low-density amorphous InGaZnO4 (4.75 g/cm³), Ga atom (bonded to 4 O; 3.82 Å from the defect) at an O vacancy holding one H (charge -1; as H on metal; the missing O was bonded to 1 In, 1 Ga and 2 Zn; nearest metals Zn at 1.7 Å, Ga at 2.0 Å, Zn at 2.3 Å, In at 2.5 Å and Zn at 3.2 Å) | r²SCAN (remark: such values missed their lab check; a learned potential made the glass; it may ionize in a larger cell; metals trap two of the electrons, and in HSE06 such forms are almost never as stable as charge +1) | ⁷¹Ga quadrupole coupling constant (C_Q) 18.2 MHz | electric-field-gradient (EFG) asymmetry η 0.52
amorphous Si3N4 with surface densities of 4.3 NH2 and 4.3 NH per nm², reaction [C4H7O2]* + HfCl4 → Cl* + [C4H7O2]HfCl3 at a full inhibitor layer of butanoic acid (bound by nPrCOOH + NH2* → C4H7O2* + NH3; 4.3 per nm²), simulation cell cross-section 1.16 nm² | r2SCAN+rVV10 (remark: not checked against measurements; its edge-sharing tetrahedra may be unusually reactive; one patch of a glass that a learned potential made; the separated products may be too high; the slab has a lower form) | reaction energy including product desorption, relative to the separated reactants 0.24 eV
CoSi2 in Fm-3m, freestanding 4.91 nm (111) film, 48-atomic-layer slab, Si-terminated on both sides, unrelaxed spacing of 0.77 Å to the subsurface Co layer | PBEsol on rescaled r2SCAN geometries (remark: this method missed its lab check on elements' work functions) | work function 5.13 eV
SiFI adsorbed on Si-terminated Mo3Si(110) | RPBE//rev-vdW-DF2 (remark: the same calculation in rev-vdW-DF2 missed its lab check) | reaction energy of formation from gaseous HF, SiH4, HI and H2 -2.20 eV
amorphous SiO2 with 4.1 OH per nm², carrying the product of O-H* + RuCp2 → O-Ru(C5H5)* + CpH, H2 adsorbed, simulation cell cross-section 1.45 nm² | transition-state theory on ωB97M-V//r2SCAN+rVV10 (remark: not checked against measurements; one patch of a glass that a learned potential made; the precursor's own reaction is doubtful; the slab has a lower form) | Arrhenius parameter Ea of molecular desorption at 250 °C 0.30 eV | log10 of the molecular desorption rate constant in s⁻¹ at 150 °C 11.7 | log10 of the molecular desorption rate constant in s⁻¹ at 250 °C 12.3 | log10 of the molecular desorption rate constant in s⁻¹ at 350 °C 12.8 | log10 of the molecular desorption rate constant in s⁻¹ at 450 °C 13.1
gaseous PH2(SiH3), name: (silyl)phosphine | ωB97X-D3(BJ) | phosphorus–hydrogen distance (centre to ligand) 1.416 Å | R_P–Si 2.245 Å | H–P–H angle 94 degrees | hydrogen–phosphorus–silicon angle 94 degrees
pair of neutral Ga and Lu atoms in vacuum, lowest-energy state found, with respect to the isolated atoms | scalar-relativistic r2SCAN (remark: not checked against measurements) | V(r = 0.35 Å) 7764.6 eV | V(r = 0.4 Å) 5221.1 eV | V(r = 0.45 Å) 3643.6 eV | V(r = 0.5 Å) 2612.8 eV | V(r = 0.6 Å) 1400.8 eV | V(r = 0.7 Å) 763.6 eV
amorphous oxide with a metal composition of In:Ga:Zn = 3:2:1, O vacancy (charge +1; the missing O was bonded to 1 In and 2 Ga; nearest metals In at 2.1 Å, Ga at 2.2 Å, Ga at 2.4 Å, Ga at 3.2 Å and In at 3.8 Å) | HSE06 on r2SCAN geometries (remark: not checked against measurements; a learned potential made the glass; this form is never the stable one in HSE06) | standard deviation of the full EPR spectrum due to In, Ga and H hyperfine splittings 130.5 mT | second-moment width √M2 of the full In, Ga and H ESR hyperfine envelope omitting the nucleus with the largest share of M2 13.2 mT | PR_spin (fraction of cell, ≈170 atoms) 0.020
SiO2/Al0.25Ga0.75N structure with polar interfaces, N atom (bonded to 1 Si at 1.80 Å, 1 Al at 1.90 Å and 2 Ga at 1.95 to 1.98 Å; 0.7 Å into the Al0.25Ga0.75N from the interface at the N face (000-1) of Al0.25Ga0.75N) in a stack | r2SCAN ΔSCF on HSE06 geometries (remark: atoms' shifts narrowly missed their lab check; one small model of the interface) | N 1s chemical shift from the average binding energy in the bulk-like region of the Al0.25Ga0.75N 0.47 eV
additional lithium atom in the amorphous TiN matrix, largest-void insertion with ionic relaxation, mean of the per-site values | r²SCAN (remark: a learned potential made the glass) | q_Bader(Li) at the energy minimum 0.86 e | Bader atomic volume of Li in the relaxed resting position 3.0 Å^3 | Li magmom, relaxed site 0.0 Bohr magnetons | shortest Li–X distance (X = any atom), relaxed geometry 1.97 Å
monoclinic HfO2 in P21/c, Hg replacing Hf (Hg_Hf), total magnetization (μB): 0 for q = 0, 1 for q = -1 | HISS | offset ΔQ of the potential energy curve minima for charge states 0 and -1 5.17 amu^½ Å | ΔR_max between charge states 0 and -1 0.80 Å
Ir in Fm-3m, randomly distributed substitutional P on Ir sites, defect-to-lattice-site ratio 2.9:100 | GGA-PBEsol | closest P···P contact 3.17 Å | smallest separation between any phosphorus atom and its nearest iridium neighbour 2.27 Å | closest Ir···Ir contact 2.59 Å
interstitial H near the interface of SiO2 on the polar faces of 4H-SiC (model 3), 5.0 Å into the 4H-SiC from interface 1, the Si face, (0001), of 4H-SiC against SiO2, bonded to 1 C + 1 Si at charge +1, bonded to 4 Si at charge -1 | HISS (remark: one site in one model; its depth differs with its charge; the same calculation in HSE06 missed its lab check) | Et − Ev (+1/-1), 4H-SiC 2.20 eV
one Au atom on free-standing monolayer 1H-MoS2 with O in place of one S of the upper face | r2SCAN+rVV10 (remark: this method missed its lab check) | binding energy at the global-minimum site with respect to the free atom, positive if bound 1.04 eV | energy at the penetration transition state, referenced to the free atom 4.77 eV | formation energy at the most stable site, referenced to bulk Au 2.78 eV | transition-state energy for passing through the sheet, relative to bulk Au 8.58 eV | relative energy of the deepest site (zero: adatom on pristine sheet) 0.00 eV | transition-state energy for passing through the sheet, relative to an adatom on the pristine sheet 5.81 eV
4H-SiC(0001) with a full monolayer of hydrogen atop the surface silicon atoms, surface Si atom (bonded to 3 C, and to O of the adsorbate; level with the adsorbate-free surface's top heavy atom) beside reacted atomic O (turned into OH (with H from the slab, on Si)), θ = 1.02 nm⁻² | r2SCAN+rVV10 (remark: other products may be lower) | minimum Si–C bond length 1.87 Å | longest Si–C bond length 1.88 Å | distance from surface Si to the bonded O atom of the adsorbate 1.64 Å
amorphous In-Ga-Zn oxide (In:Ga:Zn = 2:1:2), In atom (bonded to 4 O and 1 H; to 4 O without the defect; 2.05 Å from the defect) at interstitial H (charge -1; as H on metal; nearest metals Zn at 1.6 Å, In at 2.0 Å, Zn at 2.8 Å, Zn at 3.5 Å and Zn at 3.6 Å) | HSE06 on r2SCAN geometries (remark: such values missed their lab check, which had only other elements; a learned potential made the glass; usually not the lowest form at this charge) | C_Q(¹¹⁵In) 279 MHz